With DD-PBE0, we obtain for diffusion of the pair of substitutional As and a vacancy on Si sites along the Σ5 (210)[001] symmetric tilt grain boundary in diamond-cubic Si (defect charge state 0) (remark: not checked against measurements) a ΔE_seg (reference: same defect in bulk Si, < 0 favors segregation) of -1.16 eV.